* ordered Sn$_{0.5}$Si$_{0.125}$Ge$_{0.375}$ (Cm, #8), +0.5% axial strain in the [001] direction: GFN1-xTB (tight binding) (remark: without LO-TO splitting) top optical phonon 371 cm-1
* In1 K1 O2 (P6$_3$/mmc, #194): PBE0 (remark: without LO-TO splitting) top optical phonon 523 cm-1
* InGa5P6 (R3): DFT (r2SCAN) (remark: without LO-TO splitting) top optical phonon 385 cm-1
* Pt1 Se6 Sn2 (P-3m1, #164): rev-vdW-DF2 (remark: without LO-TO splitting) top optical phonon 236 cm-1
* Al1 Rh2 W1 (P4/mmm, #123): DFT (r2SCAN) (remark: without LO-TO splitting) top optical phonon 349 cm-1
* ordered Cs$_{0.5}$Na$_{0.5}$LaO$_2$ (P-6m2, #187): PET-OMat-S+D3(BJ) (machine-learned potential) (remark: without LO-TO splitting) top optical phonon 437 cm-1
* Ag1 Al1 Co2 (P3m1, #156), +1% axial strain in the [1-100] direction: SevenNet-l3i5 (machine-learned potential) (remark: without LO-TO splitting) top optical phonon 307 cm-1
* ordered Sn$_{0.2}$Ge$_{0.8}$ (R3m, #160), P = 3 GPa: DFT (PBEsol) (remark: without LO-TO splitting) top optical phonon 287 cm-1